Simulation summary

Within LDA, In2SeS (R3m) is found to have a calculated minimum direct band gap of 0.351 eV.

A two-dimensional crystal of Sb2Se2Te (R3m) (3L) was studied in PBE0@PBE (remark: doubtful: the step to a band edge, which was taken from another method's bands, may not hold here), where its calculated minimum direct band gap equals 0.673 eV.

LiSi2N3 (Cmc21) was studied in PBE, where its calculated minimum direct band gap equals 5.569 eV.

In2GaP3 (P3m1) was studied in HSE06@PBE, where its calculated minimum direct band gap equals 1.321 eV.